First-principles data

compound; case; functional; remark; result
H-covered Si(100)-p(2×1) with all dimers doubly occupied (one H per dimer Si); "surface Si atom (bonded to H and 2 Si, and to O of the adsorbate; level with the adsorbate-free surface's top heavy atom) beside reacted MoO2Cl2 (split into Cl2HMoO (with H from the slab, on Si) and O (on Si)), adsorbate coverage of 0.85 per nm²"; PBEsol ΔSCF on r2SCAN+rVV10 geometries; "its lab check passed, but had no case like this; other products may be lower"; "Si 2p3/2 core ionization energy (relative to the vacuum level of the surface with no adsorbate, calibrated using one experimental peak) 104.91 eV; Si 2p3/2 CLS relative to the substrate component 0.92 eV"
clean (010) face of orthorhombic NiSi (Pnma, shortest axis b); "surface Si atom (bonded to 4 Ni and Si, and to S of the adsorbate; level with the adsorbate-free surface's top heavy atom) beside intact adsorbed thiophene, adsorbate coverage of 0.89 per nm²"; RPBE ΔSCF on r2SCAN+rVV10 geometries; "its lab check passed, but had no case like this; the thin slab distorts; the surface is metastable, as it has a lower form"; "Si 2p3/2 core-level binding energy relative to EF (calibrated against one experimental peak) 99.66 eV; Si 2p3/2 CLS relative to the substrate component -0.01 eV"
α-cristobalite SiO2(101) surface with 4.9 single silanol groups per nm²; "Si atom (in a molecule with no bond to the surface; bonded to H and 3 N) of intact adsorbed SiH(NMe2)3, adsorbate coverage of 0.61 per nm²"; HSE06 ΔSCF on r2SCAN+rVV10 geometries; its lab check passed, but had no case like this; "Si 2p3/2 core ionization energy (relative to the vacuum level of the surface with no adsorbate, calibrated using one experimental peak) 106.27 eV; Si 2p3/2 CLS relative to the substrate component -2.42 eV"
Al2O3 (amorphous, 7.2 surface OH per nm²); "Si atom (in C3H9Si; bonded to 3 C, and to O of the surface) of reacted SiMe3Cl (split into C3H9Si (on O) and Cl (with no bond to the surface)), adsorbate coverage of 0.90 per nm²"; PBEsol ΔSCF on r2SCAN+rVV10 geometries; "its lab check passed, but had no case like this; one small patch, and a learned potential made the glass; the surface is metastable, as it has a lower form; other products may be lower"; Si 2p3/2 core ionization energy (relative to the vacuum level of the surface with no adsorbate, calibrated using one experimental peak) 105.62 eV